Computed values

a polar o-phase (Pca21) HfO2 (001) layer between two grounded Si-terminated NiSi2 (001) contacts (8 cation planes thick, fluorite-type NiSi2 strained to fit the film, abrupt single-domain model, polarization counted from cubic fluorite, at the interface that the polarization points away from) was studied in r2SCAN+rVV10 (remark: not checked against measurements; the electrode is strained by up to 6.7%; an electrode reconstructed), where its areal density of contacts from the film's O to the electrode's Si equals 7.6 per nm², its shortest length of contacts from the film's O to the electrode's Si equals 1.67 Å, its mean length of contacts from the film's O to the electrode's Si equals 1.67 Å, its areal density of contacts from the film's Hf to the electrode's Si equals 15.3 per nm², its shortest length of contacts from the film's Hf to the electrode's Si equals 2.98 Å and its mean length of contacts from the film's Hf to the electrode's Si equals 3.13 Å.